First-principles data

We ran SevenNet-l3i5+D3(BJ) (machine-learned potential) on K$_{2}$Fe$_{2}$AlGaH$_{12}$ (C2, monoclinic) (remark: doubtful: it relaxed to a cell whose proportions differ from the given one's by over 8%) and found that its Debye temperature from elastic constants is 385.2 K.